First-principles data

In4BaGe3 (space group P4/mmm, #123), at the lattice parameters of BaIn4Si3 by DFT (PBE) => mean distance to the nearest neighbour 2.909 Å, mean distance from the Ge site to its first shell of neighbours 2.843 Å
InAl4 (space group I4/mmm) by DFT-LDA => density of states within about 0.2 eV of the Fermi level 0.437 states/eV per atom
CuH2AsO4 (space group Pna21, #33), -0.5% uniaxial deformation along [010] by DFT (PBE) => energy relative to the unstrained cell 0.030 meV/atom, uniaxial stress, positive in tension -0.118 GPa
ordered Sc0.25In0.25Ga0.5N (space group Pm, #6), uniaxially strained by +4.5% along [100], zero transverse strain by DFT (PBE) => calculated smallest direct gap 1.145 eV
orthorhombic FeS2, +1.6% uniaxial deformation along [001] by DFT (PBE) => calculated smallest direct gap 1.398 eV
MgPbSn2O6 (space group R3) by DFT (PBEsol) (remark: doubtful: it includes the strain energy of another functional's geometry) => energy of formation -1.78 eV per atom
InGaSeTe (space group P4mm) by DFT (PBEsol) => volume 23.1 Å³ per atom
ordered Ta0.5Nb0.5C (space group P-6, #174), (0001) plane strained biaxially by +1.6% by DFT (r2SCAN) => density of states within about 0.4 eV of the Fermi level 0.473 states/eV per atom, energy relative to the unstrained cell 6.561 meV/atom, mean in-plane stress, positive in tension 5.477 GPa
TiSc3N4 (space group Pm-3m, #221) by LDA (VWN) (remark: doubtful) => density of states within about 0.2 eV of the Fermi level 0.157 states/eV per atom
Ge3SnZr2O9 (space group Cmmm), at 12 GPa by r2SCAN+rVV10 (remark: doubtful) => hole mass (harmonic mean over directions) 1.426 m_e
ordered WS1.5Se0.5 (space group Cm, #8), -1.5% uniaxial deformation along [010] by GFN1-xTB (tight binding) => volume 17.1 Å³ per atom
Tl3AsS3 (space group R3m, #160) by DFT (PBEsol) => lowest optical phonon at the zone centre (negative if imaginary) 23.88 cm⁻¹